First-principles data

Electrons in Ba2Lu2O5 (Ima2) was studied in HSE06 with spin–orbit coupling, where its peak τ-scaled power factor σS²/τ at 300 K equals 2.9 ×10¹⁰ W/(m K² s), its peak τ-scaled power factor σS²/τ at 600 K equals 7.8 ×10¹⁰ W/(m K² s) and its peak τ-scaled power factor σS²/τ at 900 K equals 13 ×10¹⁰ W/(m K² s).

Within HSE06 with spin–orbit coupling, positive charge carriers (holes) in ZnCdMg2Se4 (I-42m) is found to have a Seebeck coefficient α for a doping density of 1e+18/cm³ at 900 K of 712 μV K⁻¹, a Seebeck coefficient α for a doping density of 1e+19/cm³ at 900 K of 514 μV K⁻¹, a Seebeck coefficient α for a doping density of 1e+20/cm³ at 900 K of 320 μV K⁻¹ and a Seebeck coefficient α for a doping density of 1e+21/cm³ at 900 K of 148 μV K⁻¹.

CaZr(AsO4)2 (I-4m2) was studied in r2SCAN meta-GGA, where its rms thermal displacement of O atoms parallel to c at 298 K equals 0.076 angstrom and its u_rms of O perpendicular to c at 298 K equals 0.097 angstrom.

RbDyS2O8 (Pnna) (at 600 K) was studied in r2SCAN meta-GGA, where its wavenumber below which vibrational modes carry 50% of the heat current equals 48 cm^-1 and its wavenumber below which vibrational modes carry 90% of the heat current equals 153 cm^-1.